Calculated properties

compound  case  functional  gravimetric working capacity [mmol/g]
STF-type SiO₂ (336 K, 8 bar)  20% Xe in Kr, emptied to 0.02 bar  Ours   (PBE-D4)  1.09